S-site-doped 2H-MoS2 (P63/mmc) with an atomic ratio F/(S + F) of 2.08% (7.7×10²⁰ cm⁻³) (bulk layered crystal, periodic array of neutral dopants, at the undoped r2SCAN+rVV10 lattice, site symmetry m, no spin-orbit coupling) was studied in r2SCAN on r2SCAN+rVV10 geometries (remark: not checked against measurements; another form is close in energy, and other methods may prefer it), where its magnetic moment per impurity atom equals 1 Bohr magnetons, its site-projected magnetic moment of F equals 0.05 Bohr magnetons and its mag. moment on the atoms bonded to F equals 0.83 Bohr magnetons.
Within HSE06 on r2SCAN geometries, Zn2SnO4 (P4122) with W replacing 6.25% of the Zn atoms, i.e. 1.5×10²¹ W atoms per cm³ (periodic array of neutral dopants, site beside 6 O, at the undoped r2SCAN lattice, site symmetry 2, no spin-orbit coupling) (remark: not checked against measurements; unreliable, as the coarse k-mesh may polarize the carriers falsely) is found to have a magnetic moment per impurity atom of 3.25 Bohr magnetons, a site-projected magnetic moment of W of 2.33 Bohr magnetons and a mag. moment on the atoms bonded to W of 0.10 Bohr magnetons.
α-Ga2O3 (R-3c) with Ce/(Ce+Ga) = 3.12% (1.3×10²¹ cm⁻³) (periodic array of neutral dopants, at the undoped r2SCAN lattice, no spin-orbit coupling) was studied in r2SCAN (remark: not checked against measurements; dopant states pin the Fermi level, so the carrier count is an estimate), where its magnetic moment per impurity atom equals 0.91 Bohr magnetons, its site-projected magnetic moment of Ce equals 0.81 Bohr magnetons and its mag. moment on the atoms bonded to Ce equals -0.03 Bohr magnetons.
3C-SiC:V (F-43m, 1.56% of Si sites, [V] = 7.6×10²⁰ cm⁻³) (periodic array of neutral dopants, at the undoped r2SCAN lattice, site symmetry -42m, no spin-orbit coupling) was studied in LAK on r2SCAN geometries (remark: not checked against measurements; another form is close in energy, and other methods may prefer it), where its magnetic moment per impurity atom equals 1 Bohr magnetons, its site-projected magnetic moment of V equals 0.99 Bohr magnetons and its mag. moment on the atoms bonded to V equals -0.09 Bohr magnetons.
Within TASK on r2SCAN+rVV10 geometries, 2H-MoS2 (P63/mmc) with Br on 2.08% of the S sites (7.7×10²⁰ cm⁻³) (bulk layered crystal, periodic array of neutral dopants, at the undoped r2SCAN+rVV10 lattice, site symmetry 3m, no spin-orbit coupling) (remark: not checked against measurements; another form is close in energy, and other methods may prefer it; its carriers are neither clearly free nor bound) is found to have a magnetic moment per impurity atom of 0.97 Bohr magnetons, a site-projected magnetic moment of Br of 0.04 Bohr magnetons and a mag. moment on the atoms bonded to Br of 0.87 Bohr magnetons.
Within HSE06 on r2SCAN geometries, Mg_B-doped cubic BN (F-43m) at 1.56% B-site occupancy (1.3×10^21 cm^-3) (periodic array of neutral dopants, at the undoped r2SCAN lattice, no spin-orbit coupling) (remark: not checked against measurements; unreliable, as the coarse k-mesh may polarize the carriers falsely; its carriers are neither clearly free nor bound) is found to have a magnetic moment per impurity atom of 1 Bohr magnetons, a site-projected magnetic moment of Mg of 0.03 Bohr magnetons and a mag. moment on the atoms bonded to Mg of 0.39 Bohr magnetons.
Within TASK on r2SCAN geometries, crystalline AlP (F-43m) containing 6.25 C_Al impurities per hundred Al sites (1.5×10²¹ cm⁻³) (periodic array of neutral dopants, at the undoped r2SCAN lattice, no spin-orbit coupling) (remark: not checked against measurements) is found to have a magnetic moment per impurity atom of 0.94 Bohr magnetons, a site-projected magnetic moment of C of 0.14 Bohr magnetons and a mag. moment on the atoms bonded to C of 0.18 Bohr magnetons.
Tl-doped InGaZnO4 (R3m, 25% of Zn sites substituted, 3.1×10²¹ cm⁻³) (crystal with Ga and Zn in separate layers, periodic array of neutral dopants, at the undoped r2SCAN lattice, no spin-orbit coupling) was studied in HSE06 on r2SCAN geometries (remark: not checked against measurements; unreliable, as the coarse k-mesh may polarize the carriers falsely; its carriers are neither clearly free nor bound), where its magnetic moment per impurity atom equals 0.78 Bohr magnetons, its site-projected magnetic moment of Tl equals 0.23 Bohr magnetons and its mag. moment on the atoms bonded to Tl equals 0.32 Bohr magnetons.
P63mc AlN containing 3.0×10²¹ cm⁻³ of Te_N substitutional defects (6.25% of N sites) (periodic array of neutral dopants, at the undoped r2SCAN lattice, no spin-orbit coupling) was studied in LAK on r2SCAN geometries (remark: not checked against measurements; the structure may be peculiar to so small a cell), where its magnetic moment per impurity atom equals 1 Bohr magnetons, its site-projected magnetic moment of Te equals 0.00 Bohr magnetons and its mag. moment on the atoms bonded to Te equals 0.24 Bohr magnetons.
Si3Ge:Te (P-4m2, [Te] = 1.9×10²⁰ cm⁻³, 0.521% of Si sites) (ordered alloy, periodic array of neutral dopants, site beside 2 Si and 2 Ge, at the undoped r2SCAN lattice, site symmetry mm2, no spin-orbit coupling) was studied in LAK on r2SCAN geometries (remark: not checked against measurements; another form is close in energy, and other methods may prefer it), where its magnetic moment per impurity atom equals 0.78 Bohr magnetons, its site-projected magnetic moment of Te equals 0.02 Bohr magnetons and its mag. moment on the atoms bonded to Te equals 0.21 Bohr magnetons.
W_Zn-doped MgZnO2 (Pmc21) at 6.25% site fraction, 1.3×10²¹ W/cm³ (ordered alloy, periodic array of neutral dopants, at the undoped r2SCAN lattice, site symmetry 1, no spin-orbit coupling) was studied in HSE06 on r2SCAN geometries (remark: not checked against measurements; another form is close in energy, and other methods may prefer it), where its magnetic moment per impurity atom equals 2 Bohr magnetons, its site-projected magnetic moment of W equals 1.44 Bohr magnetons and its mag. moment on the atoms bonded to W equals 0.10 Bohr magnetons.